Simulation summary

## SrSnO3 (C2221)
r²SCAN results
conduction-band effective mass: 0.34 m₀

## Li$_{2}$BaPtCl$_{8}$ (No. 2)
r²SCAN+rVV10 results
conduction-band effective mass: 1.00 m₀

## C$_{22}$H$_{20}$F$_{12}$HgN$_{4}$P$_{2}$ (No. 2)
r²SCAN+rVV10 results
conduction-band effective mass: 4.30 m₀

## rhombohedral CoZrF$_{6}$
r²SCAN+U results
conduction-band effective mass: 34.00 m₀

## CaV$_{2}$O$_{6}$ (No. 21)
r²SCAN results
conduction-band effective mass: 4.20 m₀

## Cs2InPu3O12 (R-3m)
r²SCAN results
conduction-band effective mass: 2.70 m₀

## LiTlAl$_{2}$Br$_{8}$ (No. 147)
r²SCAN+rVV10 results
conduction-band effective mass: 1.60 m₀

## AgHg$_{2}$InSe$_{4}$ (No. 8)
HSE06+SOC results
conduction-band effective mass: 0.06 m₀

## Ca$_{5}$TiSn$_{4}$(BO$_{3}$)$_{10}$ (No. 2)
r²SCAN results
conduction-band effective mass: 20.00 m₀

## Rb$_{2}$Sr(TeO$_{3}$)$_{2}$ (No. 166)
r²SCAN results
conduction-band effective mass: 1.90 m₀

## Ba$_{3}$TiNb$_{4}$O$_{15}$ (No. 7)
r²SCAN results
conduction-band effective mass: 1.40 m₀

## RaNpO$_{3}$ (No. 74)
r²SCAN results
conduction-band effective mass: 4.00 m₀

## CaPuV2O8 (I-4m2)
r²SCAN results
conduction-band effective mass: 16.00 m₀

## Ca3LaAs3 (P213)
r²SCAN+rVV10 results
conduction-band effective mass: 2.00 m₀

## MoB$_{2}$O$_{6}$ (No. 5)
r²SCAN results
conduction-band effective mass: 4.00 m₀

## AlAsS$_{3}$ (No. 12)
r²SCAN+rVV10 results
conduction-band effective mass: 0.38 m₀